Calculated properties

| Formula | Theory | Bulk modulus K [GPa] | lab value |
|---|---|---|---|
| zinc-blende gallium nitride | LAK | 171 | GaN (wurtzite, P63mc): bulk modulus = 195 GPa |